Relaxed structures from a DFT study of these cases:
- tris(methylcyclopentadienyl)yttrium adsorbed on a full inhibitor layer of (dimethylamino)trimethylsilane (bound by SiMe3(NMe2) + H* → SiC3H9* + C2H7N; 2.5 per nm²) on amorphous HfO2 with 6.7 OH per nm²
- the reaction O-H* + Y(MeCp)3 → O-Y(MeCp)2* + MeCpH (Y(MeCp)3 = tris(methylcyclopentadienyl)yttrium) at a full inhibitor layer of (dimethylamino)trimethylsilane (bound by SiMe3(NMe2) + H* → SiC3H9* + C2H7N; 2.5 per nm²) on amorphous HfO2 with 6.7 OH per nm²
- the reaction O-[C3H9Si]* + Y(MeCp)3 → O-Y(MeCp)2* + [C3H9Si]MeCp (Y(MeCp)3 = tris(methylcyclopentadienyl)yttrium) at a full inhibitor layer of (dimethylamino)trimethylsilane (bound by SiMe3(NMe2) + H* → SiC3H9* + C2H7N; 2.5 per nm²) on amorphous HfO2 with 6.7 OH per nm²
- tris(methylcyclopentadienyl)yttrium adsorbed on a full inhibitor layer of (dimethylamino)trimethylsilane (bound by SiMe3(NMe2) + H* → SiC3H9* + C2H7N; 2.5 per nm²), less one molecule per cell, on amorphous HfO2 with 6.7 OH per nm²
- the reaction O-H* + Y(MeCp)3 → O-Y(MeCp)2* + MeCpH (Y(MeCp)3 = tris(methylcyclopentadienyl)yttrium) at a full inhibitor layer of (dimethylamino)trimethylsilane (bound by SiMe3(NMe2) + H* → SiC3H9* + C2H7N; 2.5 per nm²), less one molecule per cell, on amorphous HfO2 with 6.7 OH per nm²
- the reaction O-[C3H9Si]* + Y(MeCp)3 → O-Y(MeCp)2* + [C3H9Si]MeCp (Y(MeCp)3 = tris(methylcyclopentadienyl)yttrium) at a full inhibitor layer of (dimethylamino)trimethylsilane (bound by SiMe3(NMe2) + H* → SiC3H9* + C2H7N; 2.5 per nm²), less one molecule per cell, on amorphous HfO2 with 6.7 OH per nm²

They can include metastable forms and reference structures, such as a clean host or a free molecule. Learned potentials proposed many of the starting structures, and made any amorphous part.

A slab (C6H30Hf28O63Si2), relaxed in r2SCAN+rVV10 with the first 49 atoms held:
129
Lattice="11.0452 0 0 -0.3012 10.8186 0 0 0 30" pbc="T T F"
H 3.936 6.808 6
O 4.147 7.473 6.655
H 0.503 1.544 7.021
H 2.618 3.776 7.005
O 1.034 0.885 7.479
O 1.971 3.436 7.627
H 6.892 8.544 7.691
O 1.544 9.102 7.87
O 9.528 8.735 8.066
Hf 3.057 7.979 8.209
H 4.377 10.627 8.22
O 2.018 6.307 8.3
O 4.565 9.685 8.312
O 6.901 8.257 8.61
Hf -0.088 9.996 8.559
O 10.165 4.413 8.75
Hf 2.333 1.742 8.914
O 4.261 1.958 8.916
Hf 1.026 4.792 8.981
H 6.879 6.044 8.958
O 9.872 0.572 9.287
O 6.962 5.309 9.578
O 7.571 2.533 9.751
Hf 8.725 8.243 9.782
O 1.72 0.124 9.932
Hf 5.617 9.168 10.042
O 1.548 3.061 10.13
Hf 8.717 4.309 10.109
O 3.958 7.954 10.117
Hf 5.618 2.347 10.356
O 9.403 6.454 10.389
O 10.53 9.066 10.431
O 5.564 0.263 10.567
Hf 8.797 1.012 10.78
O 7.66 9.826 10.836
O 0.983 5.385 10.872
O 5.046 4.194 10.951
O 6.887 7.56 10.973
O 9.74 2.813 11.216
Hf 6.206 5.764 11.69
O 1.466 8.172 11.661
Hf 0.733 10.249 11.7
Hf -0.152 6.857 11.828
Hf 0.517 3.438 11.92
O 7.726 4.499 11.956
O 4.279 2.079 12.061
O 6.846 1.814 12.203
Hf 3.387 7.977 12.179
O 5.192 9.052 12.168
O 9.968 0.179 12.263
O 0.997 1.493 12.352
O 4.18 6.123 12.352
Hf 5.159 0.299 12.63
O 10.286 5.042 12.596
O 2.785 10.191 12.552
Hf 7.382 8.691 12.748
Hf 4.044 3.956 12.825
O 9.405 8.104 12.796
O 2.073 4.001 13.149
O 6.752 6.889 13.474
O 6.711 10.467 13.472
Hf 7.482 3.154 13.589
O 5.807 4.316 13.623
O 0.444 9.914 13.73
O 0.385 6.881 13.914
Hf 10.789 1.072 13.995
O -0.054 3.163 14.216
O 3.002 8.11 14.238
O 8.862 1.751 14.277
O 4.479 0.038 14.534
Hf 10.24 5.159 14.58
Hf 10.15 8.614 14.745
O 8.294 4.707 14.838
Hf 2.248 10.084 14.756
O 3.871 2.787 14.857
O 7.927 8.766 14.857
O 6.537 1.887 15.017
H 5.74 4.944 14.988
Hf 7.892 0.16 15.13
O 1.562 1.231 15.081
Hf 1.877 3.35 15.115
O 3.205 5.213 15.137
Hf 7.458 6.674 15.384
Hf 1.915 6.817 15.369
O 9.611 10.531 15.395
O 9.485 6.85 15.621
O 0.756 5.052 15.819
Hf 4.851 1.433 15.944
O 5.841 5.399 15.899
O 0.985 8.639 15.863
O 6.503 0.018 16.706
O 3.102 10.768 16.695
Hf 4.173 4.851 16.944
H 5.962 9.959 17.034
O 6.9 7.487 17.14
O 2.514 3.49 17.172
O 2.99 6.655 17.17
H 10.49 2.789 17.252
H 2.78 0.059 17.419
O 5.109 2.927 17.422
H 0.331 1.277 17.484
H 7.51 8.113 17.539
C 0.064 2.224 17.96
H 5.854 3.018 18.02
H 3.042 7.205 17.955
Si 1.553 3.216 18.507
H 0.424 5.409 18.503
H 10.478 2.001 18.825
O 4.692 5.324 18.782
H 4.946 8.351 18.804
C 1 4.838 19.235
H 2.902 1.3 19.379
H 7.485 6.45 19.36
H 1.858 5.44 19.54
C 2.573 2.274 19.751
C 4.59 8.006 19.779
H 3.499 8.11 19.815
H 3.468 2.85 19.997
H 0.374 4.676 20.117
Si 5.137 6.234 20.063
C 6.987 6.143 20.281
H 7.299 5.121 20.512
H 4.989 8.68 20.542
H 2.015 2.105 20.676
H 7.334 6.784 21.096
H 3.218 5.582 21.52
C 4.307 5.571 21.604
H 4.613 4.54 21.799
H 4.577 6.165 22.481

A slab (C6H30Hf28O63Si2), relaxed in r2SCAN+rVV10 with the first 49 atoms held:
129
Lattice="11.0452 0 0 -0.3012 10.8186 0 0 0 30" pbc="T T F"
H 3.936 6.808 6
O 4.147 7.473 6.655
H 0.503 1.544 7.021
H 2.618 3.776 7.005
O 1.034 0.885 7.479
O 1.971 3.436 7.627
H 6.892 8.544 7.691
O 1.544 9.102 7.87
O 9.528 8.735 8.066
Hf 3.057 7.979 8.209
H 4.377 10.627 8.22
O 2.018 6.307 8.3
O 4.565 9.685 8.312
O 6.901 8.257 8.61
Hf -0.088 9.996 8.559
O 10.165 4.413 8.75
Hf 2.333 1.742 8.914
O 4.261 1.958 8.916
Hf 1.026 4.792 8.981
H 6.879 6.044 8.958
O 9.872 0.572 9.287
O 6.962 5.309 9.578
O 7.571 2.533 9.751
Hf 8.725 8.243 9.782
O 1.72 0.124 9.932
Hf 5.617 9.168 10.042
O 1.548 3.061 10.13
Hf 8.717 4.309 10.109
O 3.958 7.954 10.117
Hf 5.618 2.347 10.356
O 9.403 6.454 10.389
O 10.53 9.066 10.431
O 5.564 0.263 10.567
Hf 8.797 1.012 10.78
O 7.66 9.826 10.836
O 0.983 5.385 10.872
O 5.046 4.194 10.951
O 6.887 7.56 10.973
O 9.74 2.813 11.216
Hf 6.206 5.764 11.69
O 1.466 8.172 11.661
Hf 0.733 10.249 11.7
Hf -0.152 6.857 11.828
Hf 0.517 3.438 11.92
O 7.726 4.499 11.956
O 4.279 2.079 12.061
O 6.846 1.814 12.203
Hf 3.387 7.977 12.179
O 5.192 9.052 12.168
O 9.965 0.176 12.262
O 0.995 1.49 12.348
O 4.181 6.121 12.351
Hf 5.164 0.3 12.631
O 10.289 5.043 12.596
O 2.786 10.186 12.552
Hf 7.387 8.702 12.741
Hf 4.046 3.958 12.823
O 9.407 8.103 12.79
O 2.078 3.984 13.154
O 6.751 6.894 13.472
O 6.706 10.469 13.477
Hf 7.49 3.148 13.594
O 5.809 4.307 13.619
O 0.446 9.912 13.731
O 0.378 6.884 13.919
Hf 10.789 1.071 13.994
O -0.058 3.163 14.211
O 3.001 8.109 14.239
O 8.864 1.746 14.277
O 4.469 0.059 14.529
Hf 10.229 5.162 14.58
Hf 10.148 8.611 14.75
O 8.287 4.708 14.823
O 7.943 8.776 14.836
Hf 2.25 10.082 14.753
O 3.882 2.801 14.917
O 6.545 1.891 15.038
H 5.789 4.89 14.975
Hf 7.902 0.15 15.139
O 1.561 1.234 15.079
Hf 1.873 3.341 15.118
O 3.217 5.223 15.121
Hf 7.431 6.708 15.371
Hf 1.907 6.817 15.37
O 9.621 10.533 15.398
O 9.465 6.851 15.625
O 0.756 5.05 15.81
O 5.875 5.343 15.894
O 0.988 8.634 15.867
Hf 4.87 1.411 15.968
O 3.095 10.755 16.693
O 6.214 10.802 16.696
Hf 4.179 4.824 16.899
O 6.657 7.699 16.944
H 6.085 9.888 17.004
H 10.453 2.842 17.192
O 2.494 3.5 17.185
O 2.954 6.6 17.185
H 2.769 0.032 17.415
H 0.261 1.313 17.438
O 5.08 2.909 17.471
H 6.089 7.183 17.526
C 0.003 2.265 17.909
H 5.866 3.021 18.012
H 3 7.142 17.976
Si 1.504 3.216 18.492
H 0.454 5.446 18.507
O 4.91 5.486 18.628
H 10.395 2.049 18.761
C 0.973 4.834 19.249
H 4.487 8.497 19.15
H 2.787 1.246 19.333
H 7.381 7.225 19.456
H 1.832 5.404 19.615
C 2.476 2.215 19.731
H 3.384 2.751 20.019
Si 5.163 6.262 20.043
H 3.138 7.737 20.024
C 4.223 7.89 20.023
H 0.298 4.673 20.095
H 7.555 5.66 20.253
C 6.987 6.594 20.257
H 1.893 2.03 20.637
H 4.452 8.487 20.909
H 7.185 7.095 21.208
H 3.487 4.981 21.37
H 5.094 4.264 21.508
C 4.551 5.212 21.462
H 4.697 5.721 22.419

A slab (C24H51Hf28O63Si2Y), relaxed in r2SCAN+rVV10 with the first 49 atoms held:
169
Lattice="11.0452 0 0 -0.3012 10.8186 0 0 0 32.5" pbc="T T F"
H 3.936 6.808 6
O 4.147 7.473 6.655
H 0.503 1.544 7.021
H 2.618 3.776 7.005
O 1.034 0.885 7.479
O 1.971 3.436 7.627
H 6.892 8.544 7.691
O 1.544 9.102 7.869
O 9.528 8.735 8.066
Hf 3.057 7.979 8.209
H 4.377 10.627 8.22
O 2.018 6.307 8.3
O 4.565 9.685 8.312
O 6.901 8.257 8.61
Hf -0.088 9.996 8.559
O 10.165 4.413 8.75
Hf 2.333 1.742 8.914
O 4.261 1.958 8.916
Hf 1.026 4.792 8.981
H 6.879 6.044 8.958
O 9.872 0.572 9.287
O 6.962 5.309 9.578
O 7.571 2.533 9.751
Hf 8.725 8.243 9.782
O 1.72 0.124 9.932
Hf 5.617 9.168 10.042
O 1.548 3.061 10.13
Hf 8.717 4.309 10.109
O 3.958 7.954 10.117
Hf 5.618 2.347 10.356
O 9.403 6.454 10.389
O 10.53 9.066 10.431
O 5.564 0.263 10.567
Hf 8.797 1.012 10.78
O 7.66 9.826 10.836
O 0.983 5.385 10.872
O 5.046 4.194 10.951
O 6.887 7.56 10.973
O 9.74 2.813 11.216
Hf 6.206 5.764 11.69
O 1.466 8.172 11.661
Hf 0.733 10.249 11.7
Hf -0.152 6.857 11.828
Hf 0.517 3.438 11.92
O 7.726 4.499 11.956
O 4.279 2.079 12.061
O 6.846 1.814 12.203
Hf 3.387 7.977 12.179
O 5.192 9.052 12.168
O 9.969 0.18 12.262
O 1 1.5 12.336
O 4.198 6.129 12.363
O 10.275 5.049 12.594
O 2.795 10.193 12.562
Hf 5.151 0.289 12.65
Hf 7.385 8.714 12.737
Hf 4.031 3.953 12.811
O 9.403 8.108 12.776
O 2.053 4.094 13.133
O 6.754 6.893 13.475
O 6.706 10.462 13.496
Hf 7.454 3.148 13.608
O 5.784 4.283 13.675
O 0.457 9.909 13.718
O 0.356 6.899 13.921
Hf 10.791 1.072 13.98
O -0.063 3.171 14.198
O 3.001 8.095 14.23
O 8.858 1.761 14.308
O 4.508 0.019 14.565
Hf 10.198 5.178 14.575
O 3.782 2.763 14.656
Hf 10.163 8.605 14.729
O 8.247 4.723 14.838
O 7.958 8.77 14.829
Hf 2.268 10.1 14.752
O 1.591 1.228 15.011
Hf 1.845 3.39 15.081
Hf 7.929 0.138 15.169
O 6.554 1.796 15.166
H 5.702 4.972 15.168
O 3.2 5.172 15.241
Hf 7.414 6.727 15.362
Hf 1.919 6.816 15.373
O 9.647 10.534 15.373
O 9.441 6.857 15.637
O 0.719 5.077 15.794
Hf 4.721 1.619 15.905
O 0.987 8.643 15.862
O 5.813 5.483 16.029
O 3.415 0.051 16.709
H 10.695 2.173 16.818
O 6.668 7.813 16.947
H 0.896 0.985 17.134
H 7.208 3.637 17.129
Hf 4.106 4.814 17.086
H 6.815 9.472 17.063
O 6.976 10.468 17.116
O 2.391 3.49 17.157
O 2.939 6.752 17.186
O 4.954 3.039 17.252
H 2.809 0.188 17.444
H 5.858 7.491 17.353
H 8.837 1.661 17.615
C 0.29 1.759 17.603
H 9.831 9.164 17.815
H 2.778 7.283 17.969
C 7.691 3.428 18.069
H 10.695 1.272 18.325
C 8.506 2.391 18.344
H 10.696 4.822 18.299
Si 1.374 3.045 18.383
H 4.417 10.23 18.625
C 9.502 9.227 18.843
H 5.242 2.015 19.018
C 0.467 4.564 18.979
O 4.295 5.283 19.034
H 1.154 5.414 18.983
H 7.893 7.706 18.957
H 7.903 5.292 19.134
C 7.556 4.26 19.296
Y 7.416 10.809 19.375
H 2.62 1.206 19.505
C 8.497 8.446 19.459
C 4.857 10.661 19.515
H 6.501 4.362 19.587
H 3.344 8.284 19.573
C 5.445 1.211 19.713
C 8.965 2.482 19.736
H -0.184 10.769 19.695
C 2.289 2.212 19.775
C 10.02 10.103 19.819
H 1.916 7.288 19.926
H 0.061 4.447 19.985
H 3.178 2.763 20.076
H 9.708 1.844 20.207
C 8.408 3.57 20.317
C 2.927 7.541 20.259
Si 3.99 6.004 20.463
H 6.314 6.931 20.586
H 1.64 2.12 20.652
C 5.312 9.951 20.653
C 8.414 8.84 20.819
H 5.23 8.89 20.816
C 6.051 1.337 20.985
C 9.349 9.874 21.048
H 2.817 8.052 21.22
C 5.626 6.436 21.273
H 2.1 4.622 21.351
H 6.353 2.263 21.453
C 6.152 0.061 21.579
H 6.113 5.523 21.623
H 7.755 8.416 21.561
C 8.641 4.074 21.692
C 3.096 4.911 21.689
H 8.951 5.123 21.678
H 3.652 3.998 21.916
H 5.486 7.08 22.145
H 9.409 3.492 22.203
H 7.728 4.031 22.296
C 9.669 10.545 22.349
H 9.585 0.75 22.411
H -0.295 10.603 22.492
H 2.98 5.468 22.624
C 6.262 10.597 22.987
H 6.695 9.602 23.101
H 9.249 9.994 23.19
H 7.291 0.505 23.351
H 5.394 10.647 23.652

A slab (C18H43Hf28O63Si2Y), relaxed in r2SCAN+rVV10 with the first 49 atoms held:
155
Lattice="11.0452 0 0 -0.3012 10.8186 0 0 0 32.5" pbc="T T F"
H 3.936 6.808 6
O 4.147 7.473 6.655
H 0.503 1.544 7.021
H 2.618 3.776 7.005
O 1.034 0.885 7.479
O 1.971 3.436 7.627
H 6.892 8.544 7.691
O 1.544 9.102 7.869
O 9.528 8.735 8.066
Hf 3.057 7.979 8.209
H 4.377 10.627 8.22
O 2.018 6.307 8.3
O 4.565 9.685 8.312
O 6.901 8.257 8.61
Hf -0.088 9.996 8.559
O 10.165 4.413 8.75
Hf 2.333 1.742 8.914
O 4.261 1.958 8.916
Hf 1.026 4.792 8.981
H 6.879 6.044 8.958
O 9.872 0.572 9.287
O 6.962 5.309 9.578
O 7.571 2.533 9.751
Hf 8.725 8.243 9.782
O 1.72 0.124 9.932
Hf 5.617 9.168 10.042
O 1.548 3.061 10.13
Hf 8.717 4.309 10.109
O 3.958 7.954 10.117
Hf 5.618 2.347 10.356
O 9.403 6.454 10.389
O 10.53 9.066 10.431
O 5.564 0.263 10.567
Hf 8.797 1.012 10.78
O 7.66 9.826 10.836
O 0.983 5.385 10.872
O 5.046 4.194 10.951
O 6.887 7.56 10.973
O 9.74 2.813 11.216
Hf 6.206 5.764 11.69
O 1.466 8.172 11.661
Hf 0.733 10.249 11.7
Hf -0.152 6.857 11.828
Hf 0.517 3.438 11.92
O 7.726 4.499 11.956
O 4.279 2.079 12.061
O 6.846 1.814 12.203
Hf 3.387 7.977 12.179
O 5.192 9.052 12.168
O 9.993 0.179 12.239
O 1.018 1.502 12.356
O 4.192 6.131 12.356
Hf 5.147 0.298 12.644
O 10.271 5.051 12.583
O 2.793 10.199 12.564
Hf 7.383 8.677 12.745
Hf 4.027 3.953 12.824
O 9.397 8.111 12.807
O 2.054 4.064 13.133
O 6.753 10.47 13.438
O 6.77 6.863 13.482
Hf 7.462 3.159 13.59
O 5.787 4.302 13.652
O 0.459 9.911 13.726
O 0.379 6.893 13.911
Hf 10.793 1.078 13.979
O -0.064 3.179 14.191
O 3.019 8.097 14.243
O 8.867 1.772 14.268
Hf 10.228 5.175 14.562
O 4.245 10.768 14.56
O 3.789 2.709 14.701
Hf 10.174 8.601 14.742
O 8.265 4.747 14.827
Hf 2.269 10.078 14.755
O 7.878 8.732 14.893
O 6.553 1.849 15.045
Hf 7.897 0.166 15.096
O 1.51 1.234 15.104
Hf 1.85 3.352 15.097
H 5.697 4.998 15.052
O 3.233 5.152 15.183
O 9.597 10.52 15.329
Hf 7.451 6.677 15.384
Hf 1.951 6.78 15.388
O 9.475 6.851 15.635
O 0.755 5.087 15.769
Hf 4.796 1.547 15.925
O 5.811 5.466 15.947
O 1 8.623 15.852
H 5.619 9.902 16.395
O 3.387 0.033 16.654
O 6.27 10.546 16.727
H 10.392 2.629 16.862
Hf 4.172 4.722 17.025
O 2.338 3.492 17.174
O 2.911 6.591 17.239
O 4.954 2.93 17.297
O 6.846 7.504 17.277
H 2.772 0.2 17.378
H 9.967 8.796 17.396
H 10.174 4.242 17.561
H 6.217 6.884 17.679
H 9.701 0.583 17.753
C 10.528 3.23 17.768
H 2.814 7.066 18.068
H 3.796 9.063 18.051
C 9.559 9.249 18.284
Si 1.247 3.264 18.406
H 9.881 2.798 18.535
C 9.252 10.617 18.481
H 1.251 0.792 18.613
Y 6.934 9.341 18.656
O 4.802 5.346 18.816
H 4.837 0.687 18.89
C 4.345 9.281 18.955
H 1.005 5.598 19.133
C 1.62 1.625 19.221
H 7.824 5.194 19.271
H 2.691 1.491 19.392
H 6.18 2.536 19.447
C 4.73 10.568 19.39
C 9.327 8.568 19.493
C 1.372 4.683 19.607
H 9.47 7.51 19.661
H 4.687 7.28 19.819
C 8.848 10.791 19.832
H 8.289 1.958 19.944
H 2.395 4.867 19.941
C 4.837 8.344 19.892
H 1.122 1.534 20.19
Si 5.554 4.823 20.179
C 7.291 5.523 20.169
H 7.292 6.616 20.166
C 5.669 2.975 20.302
H 4.676 2.522 20.36
C 8.887 9.517 20.445
C 8.887 1.265 20.537
H 0.757 4.497 20.493
C 5.46 10.419 20.589
H 9.829 1.77 20.776
C 5.524 9.043 20.917
H 7.868 5.198 21.039
H 6.177 0.401 21.179
H 6.205 2.713 21.219
H 8.363 1.099 21.48
H 8.649 9.315 21.479
C 4.605 5.342 21.715
H 4.238 6.367 21.712
H 3.745 4.681 21.854
H 6.626 7.571 22.073
C 6.062 8.496 22.203
H 5.242 5.221 22.597
H 6.71 9.224 22.692
H 5.245 8.274 22.895

A slab (C6H30Hf28O63Si2), relaxed in r2SCAN+rVV10 with the first 49 atoms held:
129
Lattice="11.0452 0 0 -0.3012 10.8186 0 0 0 30" pbc="T T F"
H 3.936 6.808 6
O 4.147 7.473 6.655
H 0.503 1.544 7.021
H 2.618 3.776 7.005
O 1.034 0.885 7.479
O 1.971 3.436 7.627
H 6.892 8.544 7.691
O 1.544 9.102 7.87
O 9.528 8.735 8.066
Hf 3.057 7.979 8.209
H 4.377 10.627 8.22
O 2.018 6.307 8.3
O 4.565 9.685 8.312
O 6.901 8.257 8.61
Hf -0.088 9.996 8.559
O 10.165 4.413 8.75
Hf 2.333 1.742 8.914
O 4.261 1.958 8.916
Hf 1.026 4.792 8.981
H 6.879 6.044 8.958
O 9.872 0.572 9.287
O 6.962 5.309 9.578
O 7.571 2.533 9.751
Hf 8.725 8.243 9.782
O 1.72 0.124 9.932
Hf 5.617 9.168 10.042
O 1.548 3.061 10.13
Hf 8.717 4.309 10.109
O 3.958 7.954 10.117
Hf 5.618 2.347 10.356
O 9.403 6.454 10.389
O 10.53 9.066 10.431
O 5.564 0.263 10.567
Hf 8.797 1.012 10.78
O 7.66 9.826 10.836
O 0.983 5.385 10.872
O 5.046 4.194 10.951
O 6.887 7.56 10.973
O 9.74 2.813 11.216
Hf 6.206 5.764 11.69
O 1.466 8.172 11.661
Hf 0.733 10.249 11.7
Hf -0.152 6.857 11.828
Hf 0.517 3.438 11.92
O 7.726 4.499 11.956
O 4.279 2.079 12.061
O 6.846 1.814 12.203
Hf 3.387 7.977 12.179
O 5.192 9.052 12.168
O 9.968 0.179 12.263
O 0.997 1.492 12.352
O 4.18 6.123 12.352
Hf 5.159 0.299 12.63
O 10.286 5.042 12.596
O 2.785 10.19 12.553
Hf 7.382 8.691 12.748
Hf 4.044 3.956 12.825
O 9.405 8.105 12.796
O 2.073 4.001 13.149
O 6.752 6.889 13.474
O 6.711 10.467 13.472
Hf 7.482 3.154 13.589
O 5.807 4.317 13.624
O 0.444 9.914 13.73
O 0.386 6.88 13.914
Hf 10.789 1.072 13.995
O -0.054 3.163 14.215
O 3.002 8.11 14.238
O 8.862 1.751 14.278
O 4.479 0.038 14.534
Hf 10.24 5.159 14.58
Hf 10.15 8.614 14.745
O 8.294 4.707 14.838
Hf 2.249 10.084 14.756
O 3.871 2.787 14.856
O 7.927 8.765 14.858
O 6.537 1.887 15.016
H 5.739 4.945 14.988
Hf 7.892 0.16 15.13
O 1.561 1.231 15.081
Hf 1.877 3.349 15.115
O 3.206 5.213 15.137
Hf 7.458 6.674 15.385
Hf 1.915 6.816 15.368
O 9.61 10.531 15.395
O 9.485 6.85 15.621
O 0.756 5.051 15.819
Hf 4.851 1.434 15.944
O 5.841 5.4 15.9
O 0.985 8.639 15.863
O 6.503 0.019 16.707
O 3.102 10.768 16.695
Hf 4.172 4.852 16.944
H 5.962 9.961 17.036
O 6.902 7.485 17.141
H 10.497 2.779 17.246
O 2.515 3.489 17.172
O 2.988 6.656 17.17
H 2.779 0.059 17.418
O 5.11 2.928 17.42
H 0.336 1.268 17.487
H 7.512 8.111 17.541
C 0.068 2.218 17.958
H 5.858 3.019 18.015
H 3.039 7.205 17.955
Si 1.554 3.212 18.506
H 0.421 5.402 18.504
H 10.479 1.999 18.822
O 4.69 5.325 18.783
H 4.946 8.353 18.795
C 0.998 4.832 19.235
H 2.912 1.3 19.376
H 7.48 6.446 19.363
H 1.855 5.435 19.541
C 2.577 2.271 19.75
C 4.586 8.012 19.77
H 3.495 8.118 19.803
H 3.469 2.851 19.999
H 0.372 4.667 20.117
Si 5.13 6.24 20.063
C 6.979 6.151 20.287
H 7.29 5.131 20.532
H 4.983 8.688 20.531
H 2.018 2.098 20.673
H 7.324 6.802 21.095
H 3.206 5.603 21.519
C 4.295 5.585 21.603
H 4.594 4.553 21.802
H 4.568 6.18 22.479

A slab (C24H51Hf28O63Si2Y), relaxed in r2SCAN+rVV10 with the first 49 atoms held:
169
Lattice="11.0452 0 0 -0.3012 10.8186 0 0 0 32.5" pbc="T T F"
H 3.936 6.808 6
O 4.147 7.473 6.655
H 0.503 1.544 7.021
H 2.618 3.776 7.005
O 1.034 0.885 7.479
O 1.971 3.436 7.627
H 6.892 8.544 7.691
O 1.544 9.102 7.869
O 9.528 8.735 8.066
Hf 3.057 7.979 8.209
H 4.377 10.627 8.22
O 2.018 6.307 8.3
O 4.565 9.685 8.312
O 6.901 8.257 8.61
Hf -0.088 9.996 8.559
O 10.165 4.413 8.75
Hf 2.333 1.742 8.914
O 4.261 1.958 8.916
Hf 1.026 4.792 8.981
H 6.879 6.044 8.958
O 9.872 0.572 9.287
O 6.962 5.309 9.578
O 7.571 2.533 9.751
Hf 8.725 8.243 9.782
O 1.72 0.124 9.932
Hf 5.617 9.168 10.042
O 1.548 3.061 10.13
Hf 8.717 4.309 10.109
O 3.958 7.954 10.117
Hf 5.618 2.347 10.356
O 9.403 6.454 10.389
O 10.53 9.066 10.431
O 5.564 0.263 10.567
Hf 8.797 1.012 10.78
O 7.66 9.826 10.836
O 0.983 5.385 10.872
O 5.046 4.194 10.951
O 6.887 7.56 10.973
O 9.74 2.813 11.216
Hf 6.206 5.764 11.69
O 1.466 8.172 11.661
Hf 0.733 10.249 11.7
Hf -0.152 6.857 11.828
Hf 0.517 3.438 11.92
O 7.726 4.499 11.956
O 4.279 2.079 12.061
O 6.846 1.814 12.203
Hf 3.387 7.977 12.179
O 5.192 9.052 12.168
O 9.936 0.155 12.272
O 0.963 1.461 12.32
O 4.183 6.112 12.332
Hf 5.15 0.302 12.637
O 10.289 5.039 12.587
O 2.803 10.172 12.557
Hf 7.39 8.705 12.74
Hf 4.028 4.024 12.755
O 9.4 8.083 12.778
O 2.112 3.795 13.149
O 6.736 6.869 13.472
O 6.688 10.458 13.485
Hf 7.455 3.115 13.624
O 5.734 4.2 13.686
O 0.448 9.885 13.721
O 0.374 6.877 13.916
Hf 10.784 1.059 13.982
O -0.068 3.156 14.195
O 3.025 8.085 14.227
O 8.857 1.732 14.27
O 4.424 0.177 14.541
Hf 10.197 5.157 14.569
Hf 10.163 8.577 14.749
O 8.248 4.682 14.826
O 7.955 8.761 14.816
Hf 2.238 10.076 14.761
O 1.582 1.194 15.039
O 3.17 5.108 15.015
Hf 7.927 0.115 15.138
O 6.559 1.832 15.108
H 5.742 4.845 15.117
Hf 1.85 3.325 15.174
Hf 7.362 6.7 15.368
Hf 1.965 6.767 15.368
O 9.643 10.508 15.386
O 3.855 2.773 15.567
O 9.405 6.83 15.618
O 0.737 5.071 15.766
O 1.002 8.592 15.856
O 5.844 5.307 16.011
Hf 4.961 1.227 16.151
H 9.954 3.153 16.643
O 6.357 7.846 16.716
O 3.135 10.59 16.726
O 6.272 10.605 16.689
H -0.047 1.747 16.918
Hf 4.097 4.544 16.949
H 6.19 9.628 16.854
H 6.45 3.128 17.061
O 3.139 6.526 17.106
H 5.563 7.452 17.094
O 2.192 3.563 17.286
C 10.549 2.628 17.392
O 5.651 2.834 17.525
H 2.606 10.444 17.515
H 8.251 4.29 17.713
H 0.05 5.962 18.023
H 3.047 6.832 18.014
H 9.849 2.235 18.132
Si 0.853 3.603 18.284
H 6.953 6.463 18.628
C 8.062 4.532 18.752
O 4.337 4.772 18.84
C 0.411 5.325 18.832
C 7.399 5.682 19.227
H 6.31 0.373 19.264
H 3.727 1.17 19.31
H 1.291 5.785 19.291
H 1.473 1.553 19.546
H 10.678 5.285 19.598
C 1.232 2.589 19.792
Y 5.829 3.594 19.769
H 4.141 8.227 19.828
H 9.026 2.843 19.869
C 8.478 3.773 19.879
C 5.823 0.93 20.054
C 4.47 1.346 20.077
H 0.994 8.821 20.206
H 2.077 3.032 20.315
H 3.406 6.676 20.305
H 1.945 10.303 20.432
H 0.377 2.577 20.473
C 7.395 5.624 20.639
C 3.886 7.585 20.679
C 1.487 9.455 20.947
C 8.088 4.458 21.05
H 4.829 7.272 21.132
C 6.431 1.378 21.247
C 4.258 2.056 21.28
H 6.992 6.376 21.304
H 7.458 1.205 21.537
H 3.319 2.453 21.634
H 0.717 9.857 21.611
H 0.795 4.443 21.814
H 0.066 6.973 21.903
Si 2.814 8.524 21.884
C 5.469 2.079 22.012
H 4.402 10.383 22.224
C 1.317 5.237 22.329
C 8.496 4.121 22.447
C 0.94 6.538 22.369
H 8.607 3.045 22.591
H 9.462 4.581 22.68
C 3.826 9.732 22.885
C 2.538 5.074 23.081
C 1.967 7.308 23.111
H 3.058 4.138 23.236
H 7.781 4.49 23.183
C 5.624 2.6 23.409
H 5.535 3.688 23.472
H 3.178 10.37 23.492
C 2.931 6.276 23.584
H 4.527 9.232 23.556
H 6.592 2.324 23.826
H 4.943 7.002 23.853
H 1.583 7.969 23.897
H 4.852 2.178 24.058
C 4.131 6.54 24.427
H 4.517 5.611 24.848
H 3.908 7.22 25.254
